[r2SCAN meta-GGA] B8Cr3Mn (space group R-3m): largest atomic moment = 1.98 μB, magnetisation = 0.11 T, size of the spin polarisation at Fermi level = 23 %, lead of parallel spins over the best other order = 44 meV per magnetic atom
[DFT (PBEsol)] Mn2AlC (space group P63/mmc), (10-10) surface: work function = 4.48 eV
[r2SCAN meta-GGA] AuPdPt2 (space group C2/m): energy of formation = -0.03 eV/atom
[HSE06 hybrid DFT] CuNa4O3 (space group Immm): volume = 15.9 Å³/atom
[r2SCAN meta-GGA] Co2N3ScSr2 (space group P2/m): density = 4.87 g/cm³, energy above competing phases = 95 meV/atom, cohesive energy = 4.83 eV/atom, states at Fermi level = 0.04 per eV per atom
[r2SCAN meta-GGA] Al4TaNb3O16 (space group Pm): volume = 11.8 Å³/atom
[r2SCAN meta-GGA] F2HLi6N6Tc3(11-24) slab (space group P63/mcm): surface energy = 1.69 J/m2
[r2SCAN+rVV10] LiAl(CO3)2·10H2O (space group P-1): shear modulus = 12.4 GPa, Young's modulus = 32.4 GPa
[r2SCAN+U] F11K3Li2Ti2 (space group Pmma) (remark: the magnetic order is undecided): largest atomic moment = 0.72 μB, magnetisation = 0.05 T
[r2SCAN meta-GGA] CoFePd3Sn4Ti4 (space group P42mc) (remark: the magnetic order is undecided): largest atomic moment = 2.24 μB, magnetisation = 0.12 T, size of the spin polarisation at Fermi level = 46 %, lead of parallel spins over the best other order = 0.0 meV per magnetic atom
[r2SCAN meta-GGA] FKO2Zn2 (space group Cmc21): volume = 15.0 Å³/atom
[r2SCAN+U] NiO4RuZn (space group P4122): shear modulus = 61 GPa, Young's modulus = 166 GPa
[r2SCAN+rVV10] Mg2SnMoSe6 (space group P1), no spin: volume = 23.1 Å³/atom
[G0W0@r2SCAN] monoclinic O3Y2 (space group C2/m), start: r²SCAN: least direct gap by G0W0 from r2SCAN = 6.47 eV, excess of the least direct gap over the band gap by G0W0 from r2SCAN = 0.22 eV; vs measured: O3Y2 (Ia-3): band gap 5.6 eV (approximate value)
[r2SCAN meta-GGA] CsRuClO6 (space group P-1): volume = 20.0 Å³/atom
[r2SCAN meta-GGA] CuO5Y3 (space group R-3): computed least direct gap = 2.41 eV